First-principles data

CuAl (001) [C2/m]/YSi2 (001) [I4_1/amd] | r2SCAN+rVV10 | separation work: 3.25 J m⁻² | shortest interatomic distance across the interface: 2.31 Å | contact potential difference Φ(CuAl) − Φ(YSi2): -0.0243 eV
Pb2OClF (111) [Cmme]/La2O3 (0001) [P-3m1] | r2SCAN+rVV10 | separation work: 0.777 J m⁻² | shortest interatomic distance across the interface: 2.31 Å | interface dipole (ID): 0.961 eV
Te (10-10) [P3_121]/KHgF3 (100) [Pm-3m] | r2SCAN+rVV10 | separation work: 0.769 J m⁻² | shortest interatomic distance across the interface: 2.10 Å | interface dipole (ID): -0.541 eV
Bi2MoO6 (100) [Pca2_1]/AlAs (110) [F-43m] | r2SCAN+rVV10 | separation work: 1.36 J m⁻² | shortest interatomic distance across the interface: 1.79 Å | interface dipole (ID): -0.584 eV